Calculated properties

Task: estimate the transition-state theory on r2SCAN+rVV10 result for the reaction [C8H18O3P]* + Ru(tmm)(CO)3 → [C8H18O3P]Ru(tmm)(CO)2* + CO (Ru(tmm)(CO)3 = tricarbonyl(trimethylenemethane)ruthenium) at a full inhibitor layer of octylphosphonic acid (bound by OctPO3H2 + OH* → PC8H18O3* + H2O; 0.7 per nm²) on methylated a-SiO2 slab modeling SiOCH, bearing 2.8 Si-CH3 groups and 1.4 OH groups per nm² (1.45 nm² cell, gas at 10 Pa) (remark: not checked against measurements; an unconfirmed saddle; one patch of a glass that a learned potential made; the slab may have a lower form; with estimated vibrations).
Answer: Arrhenius activation energy of the surface reaction starting from the adsorbed state at 250 °C 1.96 eV, log10(A / s⁻¹) for the reaction from the adsorbed state at 250 °C 13.1, log10(k/s⁻¹) from the adsorbed state at 250 °C -5.8, log10(k_−1/s⁻¹) for the reverse step at 250 °C 9.0 and log10 of the reaction probability at 250 °C -18.3

Task: estimate the transition-state theory on HSE06-D3(BJ)//r2SCAN+rVV10 result for the reaction N-H* + MoO2Cl2 → N-MoO2Cl* + HCl at a full inhibitor layer of 2,2,6,6-tetramethyl-3,5-heptanedione (enol) (bound by Hthd + NH2* → C11H19O2* + NH3; 1.7 per nm²) on amorphous Si3N4 with surface densities of 4.3 NH2 and 4.3 NH per nm² (1.16 nm² cell, gas at 10 Pa) (remark: not checked against measurements; from a constrained structure, not a true saddle; its edge-sharing tetrahedra may be unusually reactive; one patch of a glass that a learned potential made; the slab has a lower form; with estimated vibrations).
Answer: Arrhenius activation energy of the surface reaction starting from the adsorbed state at 400 °C 1.56 eV, log10(k/s⁻¹) from the adsorbed state at 400 °C 0.7 and log10 of the reaction probability at 400 °C -13.4

Task: estimate the transition-state theory on optB88-vdW//r2SCAN+rVV10 result for the reaction [C4H7O2]* + Mo(CO)6 → [C4H7O2]Mo(CO)5* + CO at a full inhibitor layer of butanoic acid (bound by nPrCOOH + OH* → C4H7O2* + H2O; 4.5 per nm²) on amorphous Al2O3 surface with an OH density of 7.2 nm⁻² (1.11 nm² cell, gas at 10 Pa) (remark: not checked against measurements; one patch of a glass that a learned potential made; the slab has a lower form; with estimated vibrations).
Answer: Arrhenius activation energy of the surface reaction starting from the adsorbed state at 250 °C 1.58 eV, log10(k/s⁻¹) from the adsorbed state at 250 °C -3.0, log10(k_−1/s⁻¹) for the reverse step at 250 °C 10.3 and log10 of the reaction probability at 250 °C -14.3

Q: What does transition-state theory on r2SCAN+rVV10 give for the reaction CF3COOH → C2OF3* + O* + H* (in which further bonds part too) on clean Mo(110) (1.12 nm² cell, gas at 10 Pa) (remark: this method missed its lab check on sticking probabilities)?
A: The Arrhenius activation energy of the surface reaction starting from the adsorbed state at 250 °C is 0.48 eV, the log10(A / s⁻¹) for the reaction from the adsorbed state at 250 °C is 13.2, the log10(k/s⁻¹) from the adsorbed state at 250 °C is 8.5 and the log10 of the reaction probability at 250 °C is 0.0.

Task: estimate the transition-state theory on r2SCAN+rVV10 result for the reaction Mo(C6H6)2 → C12H11Mo* + H* (by C-H scission) at a full inhibitor layer of (dimethylamino)trimethylsilane (bound by SiMe3(NMe2) → SiC5H14N* + ½ H2; 2.0 per nm²) on clean W(110) (1.48 nm² cell, gas at 10 Pa) (remark: not checked against measurements; the inhibitors move aside, over an unknown barrier; with estimated vibrations).
Answer: Arrhenius activation energy of the surface reaction starting from the adsorbed state at 250 °C 1.24 eV, log10(A / s⁻¹) for the reaction from the adsorbed state at 250 °C 11.9 and log10(k/s⁻¹) from the adsorbed state at 250 °C 0.0

Q: What does transition-state theory on r2SCAN+rVV10 give for the reaction [C2H5O]* + Ru(tmm)(CO)3 → [C2H5O]Ru(tmm)(CO)2* + CO (Ru(tmm)(CO)3 = tricarbonyl(trimethylenemethane)ruthenium) at a full inhibitor layer of ethanol (bound by EtOH + OH* → C2H5O* + H2O; 4.1 per nm²) on amorphous TiO2 with 4.1 OH per nm² (1.46 nm² cell, gas at 10 Pa) (remark: not checked against measurements; an unconfirmed saddle; one patch of a glass that a learned potential made; with estimated vibrations)?
A: The Arrhenius activation energy of the surface reaction starting from the adsorbed state at 250 °C is 1.69 eV, the log10(A / s⁻¹) for the reaction from the adsorbed state at 250 °C is 12.7, the log10(k/s⁻¹) from the adsorbed state at 250 °C is -3.5, the log10(k_−1/s⁻¹) for the reverse step at 250 °C is 9.6 and the log10 of the reaction probability at 250 °C is -15.4.

Q: What does transition-state theory on rev-vdW-DF2//r2SCAN+rVV10 give for the reaction Ti(NMe2)4 → C8H23N4Ti* + H* (by C-H scission; Ti(NMe2)4 = tetrakis(dimethylamido)titanium) at a full inhibitor layer of aniline (bound by aniline → C6H6N* + ½ H2; 1.9 per nm²) on clean Ru(0001) (1.57 nm² cell, gas at 10 Pa) (remark: not checked against measurements; with estimated vibrations)?
A: The Arrhenius activation energy of the surface reaction starting from the adsorbed state at 250 °C is 0.52 eV, the log10(k/s⁻¹) from the adsorbed state at 250 °C is 3.1, the log10(k_−1/s⁻¹) for the reverse step at 250 °C is 6.3 and the log10 of the reaction probability at 250 °C is -9.0.

Task: estimate the transition-state theory on HSE06-D3(BJ)//r2SCAN+rVV10 result for the reaction [C5H7O2]* + HfCl4 → Cl* + [C5H7O2]HfCl3* at a full inhibitor layer of acetylacetone (enol) (bound by Hacac + OH* → C5H7O2* + H2O; 3.3 per nm²) on amorphous HfO2 surface with an OH density of 6.7 nm⁻² (1.19 nm² cell, gas at 10 Pa) (remark: not checked against measurements; from a constrained structure, not a true saddle; one patch of a glass that a learned potential made; the top may be a constrained point on the way into the layer; with estimated vibrations).
Answer: Arrhenius activation energy of the surface reaction starting from the adsorbed state at 250 °C 0.15 eV, log10(k/s⁻¹) from the adsorbed state at 250 °C 12.1 and base-10 logarithm of the per-site forward rate in s⁻¹ at 250 °C, assuming no reverse reaction 3.6

Q: What does transition-state theory on optB88-vdW//r2SCAN+rVV10 give for the reaction [C4H9S]* + Ru(tmm)(CO)3 → [C4H9S]Ru(tmm)(CO)2* + CO (Ru(tmm)(CO)3 = tricarbonyl(trimethylenemethane)ruthenium) at a full inhibitor layer of diethyl sulfide (bound by Et2S → C4H9S* + ½ H2; 2.7 per nm²) on clean Cu(111) (1.48 nm² cell, gas at 10 Pa) (remark: not checked against measurements; an unconfirmed saddle; with estimated vibrations)?
A: The Arrhenius activation energy of the surface reaction starting from the adsorbed state at 250 °C is 1.48 eV, the log10(k/s⁻¹) from the adsorbed state at 250 °C is -1.2, the log10(k_−1/s⁻¹) for the reverse step at 250 °C is 8.5 and the log10 of the reaction probability at 250 °C is -15.0.

Task: estimate the transition-state theory on ωB97M-V//r2SCAN+rVV10 result for the reaction O-H* + Hf(NMe2)4 → O-Hf(NMe2)3* + HNMe2 (Hf(NMe2)4 = tetrakis(dimethylamido)hafnium) at a full inhibitor layer of trimethoxy(propyl)silane (bound by Si(nPr)(OMe)3 + H* → SiC5H13O2* + CH4O; 2.3 per nm²) on hydroxylated monoclinic ZrO2(-111), with 4.5 bridging OH per nm² (1.33 nm² cell, gas at 10 Pa) (remark: not checked against measurements; from a constrained structure, not a true saddle; with estimated vibrations).
Answer: Arrhenius activation energy of the surface reaction starting from the adsorbed state at 250 °C 3.67 eV, log10(k/s⁻¹) from the adsorbed state at 250 °C -28.3 and log10 of the reaction probability at 250 °C -41.3

Task: estimate the transition-state theory on optB88-vdW//r2SCAN+rVV10 result for the reaction Ru(EtCp)2 → C14H17Ru* + H* (by C-H scission, on the surface's metal atoms; Ru(EtCp)2 = bis(ethylcyclopentadienyl)ruthenium) at a full inhibitor layer of benzotriazole (bound by benzotriazole → C6H4N3* + ½ H2; 5.0 per nm²), less one molecule per cell, on clean TiN (100) facet (1.78 nm² cell, gas at 10 Pa) (remark: not checked against measurements; from a constrained structure, not a true saddle; with estimated vibrations).
Answer: Arrhenius activation energy of the surface reaction starting from the adsorbed state at 250 °C 3.49 eV, log10(k/s⁻¹) from the adsorbed state at 250 °C -20.1 and log10 of the reaction probability at 250 °C -31.5